Calculated properties

a Ga dangling bond (backed by three N) with added O near the interface of SiO2 on the polar faces of Al0.25Ga0.75N, 0.6 Å into the Al0.25Ga0.75N from interface 1, the metal face, (0001), of Al0.25Ga0.75N against SiO2 by r2SCAN meta-GGA (remark: one site in one model; a metastable level in HSE06; a lower structure may be missing; the passivant also bonds to other atoms; the passivant doesn't stay bonded at the defect; the defect moves or rebonds away from this site; the same calculation in HSE06 missed its lab check) -> +1/0 trap level above the Al0.25Ga0.75N valence band edge 0.73 eV